DFT results

| Crystal | Symmetry | System | Method | Remark | Result |
|---|---|---|---|---|---|
| M'-type GdTaO4 | - | cobalt incorporated on the tantalum sublattice (Co_{Ta}), on 1 of 4 sublattice sites | HSE | doubtful: it includes the strain energy of another functional's geometry | substitution energy 10.08 eV |
| Zr4Pd4In2BiSb | I-4 | - | GGA-PBEsol | - | mean atomic volume 21.2 Å³ per atom |
| Ga4BAs5 | I-4 | selenium incorporated on the arsenic sublattice (Se_{As}) (next to 4 Ga), on 1 of 15 sublattice sites | PET-OMAD-S (machine-learned potential) | - | substitution energy -0.26 eV |
| Pt2Cu5(001) | C2/c | 6.8 Å thick | r²SCAN | - | specific surface energy 2.06 J m⁻² |
| Ta2WB6 | R-3m | - | MS-PBEl | - | heat of formation -0.41 eV/atom |
| HgZn3Se3Te | P3m1 | - | DFT-LDA | - | theoretical HOMO-LUMO gap 0.000 eV |
| Nb2Ni | I4/mcm | molybdenum incorporated on the niobium sublattice (Mo_{Nb}), on 1 of 16 sublattice sites | GGA-PBEsol | - | D(E) averaged from about 0.4 eV below to about 0.4 eV above E_F 1.053 states/eV per atom |
| V2FeGa | Ama2 | - | r²SCAN | - | heat of formation -0.14 eV/atom |
| La3Pd4Zn4 | C2/m | lithium incorporated on the palladium sublattice (Li_{Pd}) (next to 3 La and 6 Zn), on 1 of 12 sublattice sites | r²SCAN+SOC | - | D(E) averaged from about 0.4 eV below to about 0.4 eV above E_F 0.541 states/eV per atom |
| Pt3In2 | P63/mmc | - | AM05 | doubtful | D(E) averaged from about 0.4 eV below to about 0.4 eV above E_F 0.226 states/eV per atom |
| rock-salt PbSe | Fm-3m | Ta substituting for Pb, 1 in 16 | MS-PBEl | doubtful: it includes the strain energy of another functional's geometry | substitution energy 2.38 eV |
| LaYGa2 | I4/mmm | - | HSEsol | - | theoretical band gap 0.00 eV |
| La7Bi3N2 | Cmmm | - | PET-MAD-S 1.6 (machine-learned potential) | without LO-TO splitting | highest phonon wavenumber at q = 0 (without LO–TO splitting) 323 1/cm |
| Rb2Cd2SSe2 | C2/m | - | GGA-PBEsol | - | heat of formation -0.88 eV/atom |
| Cs2TlVSe4 | I-42m | - | PBEsol+DMFT | - | largest lasting magnetic moment of any d shell in the paramagnetic regime 0.000 μ_B; instantaneous d-shell moment (maximum over sites) 1.735 μ_B |
| Y4AlCl5(010) | C2/m | 3.7 Å thick | HSE | doubtful: it includes the strain energy of another functional's geometry | specific surface energy 0.51 J m⁻² |
| CoPdNi2 | P4/mmm | - | DFT-LDA | - | D(E) averaged from about 0.2 eV below to about 0.2 eV above E_F 1.136 states/eV per atom; ⟨v_F⟩ 3.007 10⁵ m/s; spin polarization P close to the Fermi level -63.10 %; largest local spin magnetic moment μ_spin 1.749 μ_B |
| Hg2SSe | I-42d | - | r²SCAN+rVV10 | - | mean atomic volume 27.2 Å³ per atom |
| Ba3ScTi2O9 | P-3m1 | neutral Sc-on-Ti antisite, 30-atom cell | PBEsol+U | doubtful | M_tot per cell 0.181 μ_B |
| Au3Ag5(100) | I-4m2 | 6.1 Å thick | HSE | - | theoretical band gap 0.00 eV |
| AuPd2InSn2 | - | (10-10) slab, ≈12-Å-thick layer with the outermost Sn substituted by Bi, indices in the ordered crystal's lattice basis | GGA-PBEsol | - | D(E) averaged from about 0.2 eV below to about 0.2 eV above E_F 0.324 states/eV per atom |
| Mg2HgZnSe4(100) | I-42m | 8.9 Å thick | r²SCAN | doubtful: it includes the strain energy of another functional's geometry | specific surface energy 0.84 J m⁻² |
| Nb3Se4 | P63/m | tellurium incorporated on the selenium sublattice (Te_{Se}) (6-fold site), on 1 of 24 sublattice sites | r²SCAN | - | D(E) averaged from about 0.4 eV below to about 0.4 eV above E_F 0.429 states/eV per atom |
| Cd3Zn2Se4Te | Imm2 | neutral Se vacancy (next to 3 Cd and 1 Zn), 30-atom cell | r²SCAN | - | average outward displacement of the defect's nearest neighbors -0.332 angstrom; largest atomic shift in the host crystal 0.738 angstrom |
| K2CN2 | C2/m | (100) surface, 5.4 Å film | r²SCAN | - | ionization energy 2.68 eV |
| Y3AsP2O12 | C222 | - | HSE | - | mean interatomic distance between arsenic and its 4 nearest neighbouring atoms 1.678 angstrom |
| Ta2IrAl3 | P63/mmc | - | r²SCAN | - | ρ 11.52 g/cm^3; ⟨d_NN⟩ 2.629 angstrom; a-axis length 5.132 angstrom; c 8.029 angstrom; mean interatomic distance between iridium and its 6 nearest neighbouring atoms 2.511 angstrom |
| ordered CdS0.375Se0.625 | P3m1 | antimony incorporated on the selenium sublattice (Sb_{Se}) (site 2 of 5), on 1 of 15 sublattice sites | HSE | - | theoretical HOMO-LUMO gap 0.000 eV |
| Cs2CuAgCrTe4 | Cm | - | GGA-PBEsol | - | heat of formation -0.43 eV/atom |
| La3CoAl3Sn2(10-10) | P-62m | 19.2 Å thick | GGA-PBEsol | - | WF 3.23 eV |
| Ag2Ga2SSe3 | C2 | - | r²SCAN+D3(BJ) | - | mean atomic volume 23.4 Å³ per atom |
| 2H delafossite CuAlO2 | - | selenium incorporated on the aluminum sublattice (Se_{Al}), on 1 of 8 sublattice sites | DFT-LDA | doubtful | M_tot per cell 0.002 μ_B; largest local spin magnetic moment μ_spin 0.000 μ_B |